First-principles data

bare α-quartz SiO2(0001), closed by siloxane bridges, band of the symmetric Si-C stretch of CH3 bonded to Si (mixed with the motion of the slab's own bonds; one mode per cell) at the reacting site after the step SiMe3(NMe2) → SiMe3* + NMe2*, 1.4 nm² cell by rev-vdW-DF2 (remark: the product may have lower forms) → mean length of the stretching bonds 1.871 Å